First-principles data

- amorphous mixed oxide of indium, gallium and zinc in the atomic proportions 5:1:6, O atom (neighbours Zn at 1.95 Å (which has 4 O), Zn at 1.99 Å (4 O), Zn at 2.11 Å (5 O), In at 2.16 Å (6 O); 3.24 Å from the defect) at an O vacancy holding one H (charge +1; as H on metal; the missing O was bonded to 2 In and 2 Zn; nearest metals Zn at 2.2 Å, In at 2.2 Å, Zn at 2.6 Å, Zn at 2.6 Å and In at 2.7 Å): r²SCAN ΔSCF (remark: not checked against measurements; a learned potential made the glass; without the cell's charged background, about 0.2 eV higher per unit of positive charge) O 1s XPS binding energy shift vs. the mean over O atoms in the defect-free film 0.11 eV
- O2 on clean Ru(0001), coverage 0.99 per nm², intact: r²SCAN+rVV10 (remark: a lower site may have been missed; at best metastable, as a reacted form is lower in r2SCAN+rVV10) shortest interfacial O-Ru bond, adsorbate O to substrate Ru 1.95 Å, largest change in oxygen-oxygen bond length on adsorption 0.264 Å